First-principles data

silicon (001)-2x1 passivated with chlorine except at the sites involved, reaction I* + H* → HI(g) (recombinative desorption) at the two atoms of one dimer (Ge-I and Ge-H), lateral cell size 2.36 nm²; r2SCAN+rVV10 (remark: its k-points omit Γ, so the gap may be too wide); calculated energy gap of the unreacted thin slab including surface states: 1.85 eV; calculated band gap E_g of the thin slab with surface states at the transition-state geometry: 1.64 eV; calculated E_LUMO − E_HOMO of the thin slab after the step (surface states counted, any volatile product removed): 1.22 eV
Si(110) slab with the remaining surface sites capped by H atoms, reaction GeCl3* + H* → GeCl2* + HCl(g) (elimination from an adsorbed fragment; the group's Cl leaves with the other site's H) at two bonded surface atoms (Si-GeCl3 and Si-H), lateral cell size 1.25 nm²; HSE06-D3(BJ)//r2SCAN+rVV10 (remark: its k-points omit Γ, so the gap may be too wide); calculated energy gap of the unreacted thin slab including surface states: 2.50 eV; position of the slab's highest filled level on the vacuum scale prior to the reaction step: -6.24 eV; vacuum-referenced LUMO level of the slab prior to the reaction: -3.74 eV; calculated E_LUMO − E_HOMO of the thin slab after the step (surface states counted, any volatile product removed): 2.24 eV; energy of the slab's highest occupied state with respect to vacuum after reaction and desorption of any gaseous byproduct: -6.07 eV; lowest unoccupied orbital energy of the slab on the vacuum scale after the step, once any gaseous product has left: -3.83 eV